HSE06 on r2SCAN geometries gives an O atom (bonded to 2 In, 1 Ga and 1 Zn; 3.10 Å from the defect) at an O vacancy (charge 0; the missing O was bonded to 2 In and 1 Zn; nearest metals Zn at 1.6 Å, In at 1.9 Å, In at 2.5 Å, Ga at 3.0 Å and Ga at 3.5 Å) in a-InGaZnO4 (low density, 4.75 g/cc) (remark: such values missed their lab check; a learned potential made the glass) a ¹⁷O C_Q of -2.48 MHz.